When the Mg interstitial in hexagonal GaN (charge state +2, free-carrier scattering neglected, directionally averaged) is calculated with PBEsol (partly with r2SCAN force constants) + T-matrix and Boltzmann transport (remark: the same calculation in r2SCAN missed its lab check on dopants that give free carriers; the defect's scattering is probably a little low), the threshold defect concentration (lowering the lattice thermal conductivity at 300 K by 10%) is 5.7e+18 cm⁻³ and the threshold defect concentration (lowering the lattice thermal conductivity at 300 K by 50%) is 1.1e+20 cm⁻³. We ran transition-state theory on optB88-vdW//r2SCAN+rVV10 on tricarbonyl(trimethylenemethane)ruthenium adsorbed on a full inhibitor layer of HCOOH (bound by HCOOH → CHO2* + ½ H2; 5.6 per nm²) on clean TiN(100) (surface cell area 1.78 nm²) (remark: not checked against measurements; with estimated vibrations) and found that its log10 of the rate constant of molecular desorption in s⁻¹ (150 °C) is 11.0 and its log10 of the rate constant of molecular desorption in s⁻¹ (250 °C) is 12.3. When Si–O bond cleavage in the silicon oxynitride cluster model Si(NH₂)₂(OH)-OSiH₃ by H₃PO₄ in aqueous solution (3 added explicit waters, c(etchant) = 1 mol/L, along the associative path) is calculated with ωB97M-V/SMD//B3LYP-D4 (remark: this method missed its lab check; probably overstates the barrier, as another protonated group would leave first; a lower path may exist), the gas-phase electronic part of the Gibbs energy barrier at 25 °C is 78.1 kJ/mol, the continuum solvation part of the Gibbs energy barrier at 25 °C is -5.2 kJ/mol, the zero-point part of the Gibbs energy barrier at 25 °C is -2.8 kJ/mol, the thermal enthalpy part of the Gibbs energy barrier at 25 °C is -1.8 kJ/mol and the entropic (-TΔS) part of the Gibbs energy barrier at 25 °C is 4.1 kJ/mol. We ran r2SCAN on r2SCAN+rVV10 geometries on the reaction Si-C + H2O → Si-OH + H-C of one molecule with one Si-C bond in hydrogenated a-SiCN containing 21 atom % H (Si₄₆N₃₂C₂₆H₂₈ supercell) (at one 1.92 Å bond picked as typical, with the attacked Si bonded to 1 H, 1 N and 2 C, and the leaving C to 4 Si at angles of 97°, 111° and 119° to the bond) (remark: not checked against measurements; the glass is a bond-switching model; this glass's gap and easiest reactions may be those of defects) and found that its energy of the molecule beside the bond before it reacts (relative to the free gas and the empty glass) is -0.31 eV. We ran RPBE ΔSCF on r2SCAN+rVV10 geometries on a surface O atom (bonded to 3 Mo, and to Hf of the adsorbate; 0.1 Å above the adsorbate-free surface's top heavy atom; one of 2 alike) beside intact adsorbed Hf(OMe)4 on Mo(110), with half a layer of O in threefold hollows (2×1) (coverage 0.89 per nm²) (remark: its lab check passed, but had no case like this) and found that its core-level O 1s binding energy (from the Fermi level, calibrated to one measured line) is 530.64 eV. When the gas-phase reaction Si(CH3)3(OCH3) + SiH(NH2)3 → SiH(CH3)3 + Si(NH2)3(OCH3) (second reactant: a molecular model of a hydride on nitride; surface modeled: silicon nitride) is calculated with ωB97M-V//ωB97X-D3(BJ) (remark: not checked against measurements), the reaction enthalpy at 298 K is -13.8 kJ/mol, the Gibbs energy of reaction at 100 °C and 1 bar is -12.1 kJ/mol, the Gibbs energy of reaction at 200 °C and 1 bar is -11.6 kJ/mol, the Gibbs energy of reaction at 300 °C and 1 bar is -11.1 kJ/mol and the Gibbs energy of reaction at 400 °C and 1 bar is -10.7 kJ/mol. When a Zn atom (bonded to 4 O; 3.86 Å from the defect) at an O vacancy holding two H (charge +2; as one H on metal and a hydroxyl; the missing O was bonded to 2 In and 2 Zn; nearest metals Zn at 1.9 Å, In at 2.0 Å, In at 2.3 Å, Zn at 3.0 Å and Zn at 3.5 Å) in amorphous indium-zinc oxide (1:2 In:Zn) is calculated with r2SCAN meta-GGA (remark: such values missed their lab check; a learned potential made the glass), the quadrupole coupling C_Q of ⁶⁷Zn is 18.4 MHz and the field-gradient asymmetry η is 0.34. When an O self-interstitial next to Zn-site Mg in InGaZnO₄ (P2/m) (Ga and Zn ordered in rows, charge -2, atom: Mg with 6 O at 2.00 to 2.22 Å, part of the defect) is calculated with PBEsol ΔSCF on r2SCAN geometries (remark: such values missed their lab check, which had only other elements; the frozen core may make Mg's shifts 10 to 20% too large), the core-level Mg 2p binding-energy shift (relative to Mg on Zn's site at charge 0) is -0.81 eV.